interstitial O at the coincidence interface of tetragonal WSi2(110) with Ti-terminated TiN(111), one solute atom per 0.71 nm², matched at 4:9 surface cells, rotated by 0.2°, TiN strained by 1.2% and 0.4% / RPBE (remark: the same calculation in r2SCAN missed its lab check; an idealized interface, with no sites tried inside the TiN; the conductor would break within itself first) / change in Griffith work of interfacial separation per solute atom (Rice-Wang, negative if embrittling), solute on the TiN fracture surface: -3.05 eV